Computed values

Compound & Case & Functional & Result \\
\hline
Ir in place of one Co atom 0.2 Å below the Al/Co-terminated CoAl(110) surface & - & rev-vdW-DF2 & height of Ir above the clean surface's top atoms -0.12 Å; displacement of Ir from the lattice site 0.09 Å; distance from Ir to the nearest Al 2.47 Å; distance from Ir to the nearest Co 2.85 Å; Bader charge of Ir -2.73 e; largest displacement of a host atom 0.07 Å \\
Ir_Al in RuAl(110) (top surface layer, Al/Ru-terminated) & - & rev-vdW-DF2 & height of Ir above the clean surface's top atoms 0.01 Å; displacement of Ir from the lattice site 0.01 Å; distance from Ir to the nearest Ru 2.58 Å; distance from Ir to the nearest Al 2.94 Å; Bader charge of Ir -0.53 e; largest displacement of a host atom 0.11 Å \\
Al-terminated γ-TiAl(110) surface with one topmost-layer Al atom replaced by Ir & indexed on the four-atom unit cell & rev-vdW-DF2 & height of Ir above the clean surface's top atoms -0.28 Å; displacement of Ir from the lattice site 0.28 Å; distance from Ir to the nearest Al 2.49 Å; distance from Ir to the nearest Ti 2.63 Å; Bader charge of Ir -2.15 e; largest displacement of a host atom 0.10 Å \\
Ir in place of one Rh atom 0.2 Å below the Al/Rh-terminated RhAl(110) surface & - & rev-vdW-DF2 & height of Ir above the clean surface's top atoms -0.19 Å; displacement of Ir from the lattice site 0.00 Å; distance from Ir to the nearest Al 2.50 Å; distance from Ir to the nearest Rh 2.97 Å; Bader charge of Ir -2.38 e; largest displacement of a host atom 0.03 Å \\